DFT results

O-vacancy defect near the Al₂O₃–In₀.₅Ga₀.₅As(001) (cation-terminated) interface, 0.0 Å into the amorphous Al2O3 from interface 2, the lower cation-terminated (001) face of In0.5Ga0.5As against Al2O3, total charge +1, reaction: H in the O vacancy → the vacancy + H on a nearby anion by r2SCAN meta-GGA (remark: one path at one site in one model; not checked against measurements) => forward barrier 1.92 eV
a Si dangling bond (backed by three C) near the interface of nitrided SiO2 on the polar faces of 4H-SiC, 0.7 Å into the 4H-SiC from interface 1, the Si face, (0001), of 4H-SiC against nitrided SiO2, total charge 0, reaction: Si• + H2S → Si-SH + H by r2SCAN+rVV10 (remark: one path at one site in one model; the bonds that change differ from those named; a doubtful saddle; no saddle lies above both ends; not checked against measurements) => forward barrier 0.17 eV